| Formula | Symmetry | Case | Theory | Cell volume per atom [Å³/atom] |
|---|---|---|---|---|
| SrZn | R-3m | - | r²SCAN+rVV10 | 33.9 |
| ZnSnP0.5Sb1.5 | I-42d | substitutionally disordered alloy | r²SCAN+rVV10 | 28.6 |